r2SCAN+rVV10 predicts that (cyclopentadienyl)tris(dimethylamido)hafnium adsorbed on a full inhibitor layer of 2,2,6,6-tetramethyl-3,5-heptanedione (enol) (bound by Hthd + OH* → C11H19O2* + H2O; 1.7 per nm²), less one molecule per cell, on amorphous HfO2 with 6.7 OH per nm² (1.19 nm² cell) (remark: one patch of a glass that a learned potential made) has a shortest distance from the molecule's H to the surface's Hf of 2.93 angstrom, a z-position of the precursor Hf relative to the top heavy atom of the undisturbed layer of -1.5 angstrom and a net Bader charge of the adsorbed molecule of 0.02 e. HSEsol predicts that a Zn-on-Ga antisite next to a Ga-on-Zn antisite in InGaZnO₄ (indium gallium zinc oxide) in P2/m (ordered-cation model, ground-state structure for each q) (remark: not checked against measurements) has a relaxation volume in charge state 0 of 0.4 Å3, a rate of change of formation energy with (001) in-plane biaxial tensile strain at charge 0 of 9 meV/% and a dE_f/dε (uniaxial stress ∥ [100], tensile ε > 0, q = 0) of 16 meV/%. DFT (r2SCAN) predicts that charge-compensated Y/Si co-doped polar orthorhombic HfO₂ (Pca2_1) with Y on 6.25% and Si on 3.12% of cation sites and vacancies on 1.56% of O sites (fully relaxed, one Hf₂₉Y₂SiO₆₃ SQS, uniform switching through the tetragonal P4_2/nmc structure) (remark: not checked against measurements) has a ferroelectric switching energy barrier of 56.9 meV per formula unit, a total energy change on polarization reversal with the dopant configuration frozen of 40.5 meV per formula unit and a c-axis spontaneous polarization, half the polarization change on switching of 43.8 μC/cm². transition-state theory on HSE06-D3(BJ)//r2SCAN+rVV10 gives the reaction O-AlEt2* + H2O → O-AlEt(OH)* + C2H6 (co-reactant's ligand exchange; following O-H* + AlEt3 → O-AlEt2* + C2H6; the grafted Al is bonded to one O and one OH of the surface) on hydroxylated (101) surface of α-cristobalite SiO₂, 4.9 OH nm⁻², all single silanols (1.63 nm² surface cell) (remark: r2SCAN+rVV10 missed its lab check on barriers) a decadic logarithm of the rate per available site in 1/s, from the gas phase over the barrier, at 1 Torr and 200 °C of 4.3, a decadic logarithm of the rate per available site in 1/s, from the gas phase over the barrier, at 1 Torr and 300 °C of 3.7, a decadic logarithm of the rate per available site in 1/s, from the gas phase over the barrier, at 1 Torr and 400 °C of 3.4, a log10(k/s⁻¹) from the adsorbed state at 100 °C of 3.2, a log10(k/s⁻¹) from the adsorbed state at 200 °C of 5.1 and a log10(k/s⁻¹) from the adsorbed state at 300 °C of 6.3. binary-encounter-Bethe (BEB) theory on Hartree-Fock orbitals with an ωB97M-V threshold gives gaseous SeO3 (name: selenium trioxide) (remark: not checked against measurements) a peak value of the total electron ionisation cross-section Q_ion of 6.65 Å² and an E(σ_max) for electron-impact ionization of 97 eV. PBEsol + Boltzmann transport with a constant mean free path gives SrTl in Pm3̄m (r²SCAN geometry) (remark: not checked against measurements) an orbital MR (B ⊥ I, Bλ = 100 T nm, three-axis average) of 1.3 %, an orbital MR (B ⊥ I, Bλ = 1000 T nm, three-axis average) of 29 %, an orbital contribution to the longitudinal magnetoresistance at Bλ = 100 T nm, averaged over x, y and z of 0.46 % and an orbital contribution to the longitudinal magnetoresistance at Bλ = 1000 T nm, averaged over x, y and z of 5.7 %. ωB97M(2)//PBE0-D3(BJ) predicts that the gas-phase reaction CH3NNH → CH3 + NHN has a 298 K enthalpy of reaction of 219.1 kJ mol⁻¹. RPBE on r2SCAN geometries gives Al on N's site in MoN in Pnma (rich limits set by the pure elements or spontaneous vacancies, ignoring other compounds) (remark: not checked against measurements; the perfect host can distort, which makes this less sure) a solution energy of Al under Mo-rich conditions, relative to bulk Al of 4.79 eV and a solution energy of Al under N-rich conditions, relative to bulk Al of 5.23 eV. PBEsol ΔSCF on r2SCAN+rVV10 geometries predicts that a C atom (in CO; bonded to O, and to 3 Mo of the surface) of reacted tricarbonyl(2,3-dimethylbutadiene)ruthenium (split into C8H10O2Ru (on Mo) and CO (on Mo)) on clean Mo(110) surface (adsorbate coverage of 0.89 per nm²) (remark: not checked against measurements; other products may be lower) has a shift in carbon 1s binding energy, after adding the work function of the surface without adsorbates, from that of carbon bonded to oxygen and ruthenium in Ru(dmbd)(CO)₃ vapor of -3.23 eV. r2SCAN+SOC gives rhombohedral nickel subselenide (r²SCAN geometry) a specific Sharvin conductance, (0001) plane of 0.386 ×10¹⁵ S/m², a specific Sharvin conductance, (101̄0) plane of 0.409 ×10¹⁵ S/m², a specific Sharvin conductance, (112̄0) plane of 0.407 ×10¹⁵ S/m² and a specific Sharvin conductance, (101̄1) plane of 0.414 ×10¹⁵ S/m². LAK on r2SCAN geometries gives an O atom (bonded to 3 Ga at 1.86 to 1.91 Å) (the lower in coupling of 2 such) in Ga-Zn-O in the amorphous phase (Ga:Zn at. ratio 2:1) (defect-free quenched configuration #2) (remark: such values missed their lab check; a learned potential made the glass) a ¹⁷O quadrupole coupling constant (C_Q) of 4.81 MHz. rev-vdW-DF2 predicts that Si substituting for Ga in free-standing monolayer GaSe (remark: a carrier spreads over the cell; its spin or shape changed in this method; not checked against measurements) has a formation energy when neutral (from diamond-structure Si and solid Ga) of 1.73 eV. HISS predicts that a Si vacancy near the interface of pseudomorphic Si₀.₅Ge₀.₅ on Si(001) (depth 3.4 Å in Si (interface 1), site coordinated by 4 Si) (remark: one site in one model; the same calculation in HSE06 missed its lab check) has an effective Hubbard correlation energy U of the defect at charge +1 of 0.30 eV. harmonic transition-state theory on rev-vdW-DF2 predicts that the elementary step *Al(acac)I2 → *AlI₂ + *acac on CoAl(110) (Al/Co-terminated) (acac: acetylacetonate) (remark: this method missed its lab check on barriers; a bond is so stretched that an adsorbate may be little more than its pieces; the program warned about an electronic state; the barrier may be far too high, as the path may not begin at the reactant's lowest pose) has a lg(k_rev/s⁻¹) at 300 °C, site-normalised, unit coverages of 6.9. RPBE//rev-vdW-DF2 gives the CH₃Cl adsorbate on the Si termination of TiSi(210) (axis convention b < c < a) (remark: the same calculation in rev-vdW-DF2 missed its lab check) an adsorption energy E_ads (negative = bound) of -0.16 eV and a ΔE_f (vs. CH₄(g), HCl(g), H₂(g)) of 0.78 eV. DFT (r2SCAN) predicts that the (110) surface plane of HfN (hafnium(III) nitride) in Fm3̄m (step-cut slab, t = 16.0 Å, 2D cell 4.52 × 6.40 Å, N atom nearest the vacuum) (remark: r2SCAN probably overstates the clean faces' magnetism) has a net Bader charge of -1.84 e, a d_min(N-Hf) of 2.189 angstrom and an on-site magnetic moment m of 0.00 μB. harmonic transition-state theory on rev-vdW-DF2 gives splitting of chemisorbed SiFN(CH₃)₂ into adsorbed SiN(CH₃)₂ and a fluorine adatom on Si-terminated C54-type TiSi₂(111) (remark: this method missed its lab check on barriers) a log10 k_fwd (s⁻¹) at 200 °C of 5.3, a log10 k_fwd (s⁻¹) at 300 °C of 6.9, a log10 k_fwd (s⁻¹) at 400 °C of 7.9 and a lg(k_rev/s⁻¹) at 300 °C, site-normalised, unit coverages of 9.2. RPBE//r2SCAN+rVV10 gives the reaction ZnEt2 → ZnEt* + Et* (dissociative adsorption) on Ru(0001)-(2×2)-O surface (0.25 ML, hcp sites) (1.01 nm² surface cell) (remark: not checked against measurements) an energy of reaction, from isolated reactants to product of -0.43 eV and a reaction energy ΔE, separated reactants → product, at the most favorable site found of -0.31 eV. r2SCAN+rVV10 predicts that a 5-atom Ni cluster on Al(111) (unreacted with the surface) (remark: this method missed its lab check; rests on an intact structure that is metastable against reacting with the surface) has an energy of the heaped or upright form less the flat-lying form of 1.35 eV. DFT (r2SCAN) predicts that an In atom (bonded to 5 O; 3.11 Å from the defect) at an O vacancy holding two H (charge 0; as two H on metals; the missing O was bonded to 2 In, 1 Ga and 1 Zn; nearest metals Ga at 2.2 Å, Zn at 2.2 Å, In at 2.2 Å, In at 2.3 Å and In at 3.6 Å) in amorphous InGaZnO_x (In/Ga/Zn molar ratio 10/1/1) (remark: such values missed their lab check, which had only other elements; a learned potential made the glass; the sign means little, as η is near 1) has a ¹¹⁵In NQCC (C_Q) of -170 MHz and an electric field gradient asymmetry parameter of 0.93. optB88-vdW//rev-vdW-DF2 predicts that surface decomposition of SiHF₂* to SiHF* + F* on the Si termination of tetragonal-phase MoSi₂(112) (remark: not checked against measurements) has a reaction energy for separately adsorbed reactants and products of -0.12 eV. DFT (r2SCAN) predicts that C on Al's site next to a vacancy of Al in alpha-Al2O3 in R-3c (charge -2, C3 symmetry, local vibrational mode: the 2nd highest of 2, mostly of atoms other than the defect's C) (remark: its lab check passed, but had no case like this) has a harmonic wavenumber ν̃ of 1089 1/cm. ωB97X-D3(BJ) predicts that gaseous Ir(SiCl3)(CO)3 has a net dipole moment of 4.03 D. r2SCAN molecular dynamics predicts that the recoil ejection of SiCl from the surface of Si(111), with one Cl on each top Si atom (kick 50° from the outward normal at a random open azimuth to the group SiCl as a whole, which has 3 Si-Si bonds to the surface and whose Si lies 2.06 Å below the highest atom, 1.15 nm² cell at 0 K, one trajectory after a recoil of 8.811 eV) has a potential energy change at 17.11 fs of 1.82 eV, a potential energy change at 34.51 fs of 3.98 eV, a potential energy change at 60.19 fs of 5.56 eV, a potential energy change at 85.96 fs of 5.97 eV, a potential energy change at 114.43 fs of 6.29 eV and a potential energy change at 142.21 fs of 6.27 eV. r2SCAN+rVV10 predicts that the ligand transfer O* + Hacnac → O-H* + acnac* (acnac = 4-iminopent-2-en-2-olate), which hands acnac to a top Zn atom (originally bonded to 3 O) on bare (101̄0) surface of wurtzite ZnO (1.34 nm² surface cell) has a bond distance of the new O–Zn bond in the final state of 1.95 angstrom and a bond distance of the new H–O bond in the final state of 1.04 angstrom. DFT (r2SCAN) predicts that a Zn atom (bonded to 5 O and 1 H; to 5 O without the defect; 1.98 Å from the defect) at interstitial H (charge -1; as H on metal; nearest metals In at 1.8 Å, Zn at 2.0 Å, In at 2.8 Å, Ga at 2.9 Å and Zn at 3.2 Å) in amorphous InGaZnO_x (In/Ga/Zn molar ratio 1/3/2) (remark: such values missed their lab check; a learned potential made the glass; usually not the lowest form at this charge) has a ⁶⁷Zn C_Q of -15.2 MHz and an electric field gradient asymmetry parameter of 0.75. scalar-relativistic CCSD(T) predicts that a pair of neutral Al and Cr atoms in vacuum (most stable electronic state found within the spin-unrestricted approach) (remark: unlike r2SCAN's) has a 2M_S at R = 0.3 Å of 3. As measured, Cu (Fm-3m) has an electron–phonon coupling constant of 0.13 (average over Fermi surface). RPBE predicts that fcc copper (remark: not checked against measurements) has an electron-phonon interaction constant lambda of 0.131, a transport electron-phonon coupling constant λ_tr of 0.129 and an ω_log of 17.4 meV. ωB97M-V//ωB97X-D3(BJ) predicts that the gas-phase ligand exchange RhCl(CO)2 + SiH3N(CH3)2 → Rh(N(CH3)2)(CO)2 + SiH3Cl (remark: not checked against measurements) has a H(products) − H(reactants) at 298 K of 34.3 kJ mol⁻¹, a ΔG_r at 1 bar and 100 °C of 42.3 kJ mol⁻¹, a ΔG_r at 1 bar and 200 °C of 44.7 kJ mol⁻¹, a ΔG_r at 1 bar and 300 °C of 47.3 kJ mol⁻¹ and a ΔG_r at 1 bar and 400 °C of 49.9 kJ mol⁻¹. a collision-limit estimate on ωB97M(2)//PBE0-D3(BJ) predicts that the gas-phase reaction ZnHMe → ZnMe + H (remark: not checked against measurements) has an upper bound on log10(k∞/s⁻¹) at 200 °C of -20.3, an upper bound on log10(k∞/s⁻¹) at 300 °C of -13.9 and an upper bound on log10(k∞/s⁻¹) at 400 °C of -9.3. rev-vdW-DF2 on r2SCAN+rVV10 geometries predicts that one NH3 molecule in hydrogenated amorphous carbon (a-C:H) with 36% H (modelled as C96H54) (at one cell's bottleneck, centred 1.77 Å from the nearest atom of the undisturbed glass, closest contact H to H 1.65 Å) (remark: not checked against measurements; the glass is a bond-switching model; for the intact gas, which may also react with the glass) has a permeation barrier (highest point on the lowest-barrier path through the glass, relative to the free gas) of 1.33 eV and an E_a for diffusion (highest transition state on the easiest route through the glass vs. the most stable site) of 1.79 eV. optB88-vdW//rev-vdW-DF2 gives detachment of CO from surface-bound W(CO), with both CO and W staying adsorbed, on W(110) (remark: this method puts whole depositions too far uphill) a reaction energy for separately adsorbed reactants and products of 0.08 eV.